amorphous oxide of In and Ga in the atomic ratio 1:1, O atom (bonded to 2 In and 1 Ga; 2.89 Å from the defect) at an O vacancy holding one H (charge +1; as H on metal; the missing O was bonded to 3 In; nearest metals In at 2.0 Å, In at 2.2 Å, In at 2.5 Å, Ga at 3.4 Å and In at 3.4 Å) by r2SCAN (remark: not checked against measurements; a learned potential made the glass; without the cell's charged background, about 0.2 eV higher per unit of positive charge; with the core hole its sign may differ) -> initial-state O 1s binding energy relative to the average for oxygen in the defect-free film -0.19 eV, initial-state O 1s core-level shift (CLS) from the same atom's binding energy in the pristine structure 0.36 eV
the reaction Ti(cyclo[CCHCHCHCH])(Cp)* → Ti(Cp)* + cyclo[CCHCHCHCH]* on Si-terminated C54-TiSi2(111) by r2SCAN+rVV10//rev-vdW-DF2 (remark: the same calculation in rev-vdW-DF2 missed its lab check) -> intrinsic activation energy of the surface step, from the adsorbed reactant 1.11 eV
TiC in Fm-3m, slip by 1/2[1-10] on (110), under 2% tensile biaxial strain in the plane by r2SCAN (remark: not checked against measurements) -> unstable stacking-fault energy, relaxed only along the normal 2178 mJ/m², fractional slip displacement at the energy maximum, relaxed only along the plane normal 0.5, τ_max (relaxed only along the normal) 23.73 GPa
amorphous SiO₂ with 4.1×10¹⁴ OH/cm², reaction O-H* + SiH2(NEt2)2 → O-SiH(NEt2)2* + H2 (SiH2(NEt2)2 = bis(diethylamino)silane), surface cell area 1.45 nm² by optB88-vdW//r2SCAN+rVV10 (remark: r2SCAN+rVV10 missed its lab check on barriers; one patch of a glass that a learned potential made; the adsorbed and transition states count from slightly different forms of the surface; the slab has a lower form) -> surface reaction barrier starting from the adsorbed state 1.44 eV
Si–C bond cleavage in the SiC or SiCO cluster model Si(OH)₃-CH(SiH₃)₂ by F⁻ in aqueous solution, microsolvated by 3 extra waters, 1 mol/L etchant, associative route by ωB97M-V/C-PCM//B3LYP-D4 (remark: this method missed its lab check) -> effective activation Gibbs energy at 25 °C (maximum rise above the lowest preceding minimum, reactants included) 96.4 kJ/mol, per-bond log10 TST rate (rate in s⁻¹) for 1 M etchant at T = 25 °C -4.1
CHCCHC(ads) on Co(0001) by RPBE//rev-vdW-DF2 (remark: the same calculation in rev-vdW-DF2 missed its lab check) -> ΔEf [CH₄(g)/H₂(g) reference] 6.24 eV
free-standing ZrO₂ slab (parent phase: monoclinic P21/c, orientation: (110), cation layers: 8), O adatoms bound as peroxide, 1 per 39 Å² on each surface by HSE06 on r2SCAN+rVV10 geometries (remark: not checked against measurements) -> γ_surf (mean of both faces, relative to the crystal and free O2 at 0 K) 1.5 J/m2, energy measured from the monoclinic (P21/c) bulk and a reservoir of free O₂ at 0 K 459.9 meV per cation, ΔE per O added as peroxide (from bare film + O₂, ΔE < 0 favourable) 0.382 eV, absolute value of the vacuum-level discontinuity across the film 0.00 eV, ionisation energy minus that of the adsorbate-free film (taken from the bulk valence band edge, mean of both sides) 0.51 eV
monoclinic HfO₂ in P2₁/c, boron at an interstitial site, charge +2, spin 1/2, about C1 symmetry, nucleus: Hf with 7 O at 2.01 to 2.32 Å, 4.5 Å from the atom with the most spin by PBEsol on HSE06 geometries (remark: this charge is never the stable one) -> N↑ − N↓ in the atom's Voronoi cell 0.012 electrons
bare Cu(111) substrate, ordered monolayer of the carboxylic acid C12H25NO2 (R-COOH → RCOO* + ½ H2, R = 11-aminoundecyl) by r2SCAN+rVV10 on rev-vdW-DF2 geometries (remark: this kind of calculation missed its lab check) -> packing density with the lowest energy per molecule among 3.64, 4.55 and 5.21 4.55 molecules/nm²
Gd/Nb co-substituted HfO₂ (monoclinic, P21/c) with cation fractions of 6.25% and 6.25%, respectively, zero pressure, one Hf₂₈Gd₂Nb₂O₆₄ SQS by r2SCAN+rVV10 -> average Bader charge per Gd atom 2.19 e, average Bader charge per Hf atom 2.72 e, average Bader charge per Nb atom 2.88 e, average Bader charge per O atom -1.35 e
reaction 1/2 [RuCl2(CO)3]2(g) → Ru(s) + Cl2(g) + 3 CO(g) by optB88-vdW//rev-vdW-DF2 (remark: this method missed its lab check, putting depositions too far uphill) -> reaction energy (electronic) 4.94 eV, Gibbs free energy of reaction at 200 °C and 1 bar partial pressure of each gas 2.30 eV, Gibbs free energy of reaction at 300 °C and 1 bar partial pressure of each gas 1.80 eV, Gibbs free energy of reaction at 400 °C and 1 bar partial pressure of each gas 1.31 eV
Si–H bond-breaking reaction of the model silicon cluster Si(SiH₃)(OH)₂-H with OH⁻ in water, microsolvated by 3 extra waters, 1 mol/L etchant, associative route by ωB97M-V/SMD//B3LYP-D4 (remark: this method missed its lab check; the change with temperature is unreliable) -> effective activation Gibbs energy at 80 °C (maximum rise above the lowest preceding minimum, reactants included) 43.9 kJ/mol, per-bond log10 TST rate (rate in s⁻¹) for 1 M etchant at T = 80 °C 6.4
Mo at the bcc W Σ9 (114)[11̄0] symmetric tilt GB, one solute per 0.85 nm² of boundary area by PBEsol (remark: the same calculation in r2SCAN missed its lab check) -> impurity segregation energy from substitutional solution in bulk tungsten, energetically most favourable site (negative if bound) -0.16 eV
In₅Y₃ in Cmcm, crystal structure from r2SCAN, cell edges b, a, c in order of increasing length by r2SCAN -> (ρ₀λ)_a, constant mean free path 21.1 ×10⁻¹⁶ Ω m², b-axis ρ₀λ figure of merit in the constant-mean-free-path approximation 30.3 ×10⁻¹⁶ Ω m², ρ₀λ product along c (constant mean free path approximation) 21.4 ×10⁻¹⁶ Ω m², ρλ (constant λ, from direction-averaged σ) 23.6 ×10⁻¹⁶ Ω m²
polar orthorhombic (Pca21) HfO2 with Mn on 3.12% of the cation sites and compensating vacancies on 1.56% of the O sites, stress-free, one quasi-random Hf31MnO63 cell by HSE06 (remark: not checked against measurements) -> a lattice parameter 5.241 angstrom, b 5.033 angstrom, c-axis lattice parameter 5.075 angstrom
CaAl₄ in I4/mmm, aluminum-site vacancy, crystallographic Al site with multiplicity 4 and Wyckoff letter e by r2SCAN + dilute-defect thermodynamics (remark: not checked against measurements) -> effective E_f of the defect in stoichiometric material at low T 0.66 eV
the gas-phase dissociative ionization e⁻ + [InI3]2 → InI3⁺ + InI3 + 2 e⁻ by ωB97M-V//ωB97X-D3(BJ) (remark: not checked against measurements) -> thermodynamic threshold energy at 0 K 10.28 eV
InGaZnO4 in P2/m, Si on Ga's site next to interstitial O, Ga and Zn ordered in rows, charge +1, C1 but nearly Cs symmetry, local vibrational mode: the highest of 4, mainly a stretch of O-O by r2SCAN (remark: its lab check passed, but had no case like this) -> ω_harm 1008 1/cm, harmonic vibrational frequency with ¹⁸O substituted for ¹⁶O at the defect O atom 982 1/cm, harmonic wavenumber ν̃ with oxygen-18 substituted for one oxygen-16 atom at a distance of 1.44 Å from the defect's oxygen 979 1/cm
W in place of one Co atom 0.7 Å below the Si-terminated CoSi2(111) surface by BEEF-vdW on rescaled rev-vdW-DF2 geometries (remark: the same calculation in rev-vdW-DF2 missed its lab check on pure metals; the thin clean slab is slightly more stable with its upper planes slid) -> substitution energy ΔE_sub (W source: solid W, Co sink: bulk ferromagnetic Co) 1.93 eV, segregation energy E_seg with respect to the same type of site at a depth of 3.8 Å (negative if this site is favoured) -0.54 eV
bare p(2×2) buckled-dimer (100) surface of silicon modified by adding 3.4 HBr per square nanometer, recoil ejection of Br from the surface, PKA: outermost Br with 1 Br–Si bond to the surface, direction: outward normal, cell: 1.18 nm², temperature: 0 K by r2SCAN (remark: Bader's method divides the host's own bonds unreliably) -> mean Bader charge on the bonded Si neighbors before the kick 0.52 e
Si-terminated Mo₃Si(110) slab with adsorbed cyclo[CH₂CH₂CH₂CH₂CH] by optB88-vdW//rev-vdW-DF2 (remark: the same calculation in rev-vdW-DF2 missed its lab check) -> ΔEf [CH₄(g)/H₂(g) reference] 3.16 eV
gaseous StBu, name: tert-butanethiyl radical by r2SCAN-D4//ωB97X-D3(BJ) (remark: not checked against measurements) -> vertical IE 8.65 eV, IP_ad (cation rearranges during geometry optimization) 6.24 eV, vertical electron affinity (VEA) 1.86 eV, VDE (anion) 1.99 eV
nitrogen incorporated in place of oxygen in an amorphous In-Ga-O network (In-to-Ga ratio of 2 to 1), original O-site coordination: 1 Ga + 2 In at 1.83, 2.11 and 2.19 Å, respectively by HSE06 (remark: a learned potential made the glass; not checked against measurements, and a related check on crystals missed; the RPA puts such levels lower in energy; one site in one model) -> charge-state transition level (1+/1−) under the CBM 0.63 eV
La/Nb co-substituted ZrO₂ (monoclinic, P21/c) with cation fractions of 12.5% and 12.5%, respectively, zero pressure, one Zr₂₄La₄Nb₄O₆₄ SQS by r2SCAN+rVV10 (remark: not checked against measurements) -> computed bandgap energy (counting any defect levels) 3.1 eV
Si DB (Si_3 back-bonded) near SiO₂/Si₀.₇₅Ge₀.₂₅(001), with Si₀.₇₅Ge₀.₂₅ strained to Si, 0.8 Å into the Si0.75Ge0.25 from interface 2, total charge 0, reaction: Si• + H2O → Si-OH + H by HISS (remark: one path at one site in one model; the bonds that change differ from those named; the released atom ends up bonded, not free; not checked against measurements) -> backward barrier 1.09 eV
oxygen vacancy (V_O) close to the interface between amorphous HfO₂ and amorphous In₃GaZn₂O₈, 0.8 Å into the amorphous HfO2 from interface 1, total charge +2, reaction: H in the O vacancy + H on a nearby anion → the vacancy + H2 by r2SCAN + harmonic transition-state theory (remark: one path at one site in one model; only H's modes are counted, with one too many at the saddle; no tunnelling; not checked against measurements) -> reverse-rate isotope ratio, H over D, at T = 125 °C 1.0, reverse-rate isotope ratio, H over D, at T = 400 °C 1.0
TiRu in Pm3̄m, aluminum diffusion via vacancies, substituting for Ti, as a complex with a vacant Ti site by optB86b-vdW on r2SCAN geometries (remark: the same calculation in r2SCAN missed its lab check; an upper bound) -> Ea for diffusion at constant cv 2.83 eV
the gas-phase dissociative ionization e⁻ + MgH(vinyl) → MgH⁺ + C2H3 + 2 e⁻ by B2GP-PLYP-D3(BJ)//ωB97X-D3(BJ) (remark: not checked against measurements) -> thermodynamic threshold energy at 0 K 10.02 eV
Ir in Fm3̄m, cadmium on a lattice site by r2SCAN -> relaxation volume V_rel calculated with a supercell of 216 lattice sites 4.1 Å^3, separation between the defect atom and its nearest Ir neighbour 2.77 angstrom, Bader charge of the Cd defect atom 0.63 e
one Mn atom on free-standing graphene with a divacancy whose 4 rim atoms are replaced by N and O in turn by rev-vdW-DF2 on r2SCAN+rVV10 geometries (remark: the same calculation in r2SCAN+rVV10 missed its lab check) -> E_ads at the most favorable site, referenced to the isolated atom, positive for binding 2.77 eV, ETS (through-sheet penetration, free atom = 0) -2.51 eV, most favourable site energy, adatom on the perfect sheet taken as zero -2.57 eV, relative energy of the pass-through transition state (zero: adatom on pristine sheet) -2.31 eV
aqueous oxidation of the Si-Si bond of Si(OSiH3)2(SiH3)-SiH3 (a cluster model of silicon under its native oxide) by HO2⁻, multistep oxidation in 1 M etchant with 3 extra explicit solvent waters by ωB97M-V/SMD//B3LYP-D4 (remark: this method missed its lab check) -> complexation free energy at 25 °C (reactant complex minus separated reactants) 17.8 kJ/mol, G_rel of the intermediate (adduct, 25 °C, separated reactants as reference) -9.7 kJ/mol, ΔG(TS2) vs. separated reactants (Si–O forming, Si–Si and O–O breaking, 25 °C) 13.3 kJ/mol, G_rel of the product complex (25 °C, reference: infinitely separated reactants) -557.2 kJ/mol
Sm-substituted polar orthorhombic Hf₀.₅Zr₀.₅O₂ with Sm on 12.5% of cation sites and 3.12% of the O sites vacant to compensate it, zero pressure, one Hf₁₄Zr₁₄Sm₄O₆₂ SQS by r2SCAN (remark: the polar phase is strongly distorted) -> average low-frequency dielectric constant at constant strain 28.2, low-frequency dielectric constant along [100], the long axis, at constant strain 22.5, εb at fixed strain (static) 29.4, ε33^S (static, polar axis c) 32.7